Calculated properties

- rhombohedral perovskite LAO, Ge<sub>La</sub> center: r2SCAN with HSE06 band edges (remark: this method missed its lab check) highest stable charge 1 e, lowest stable charge -1 e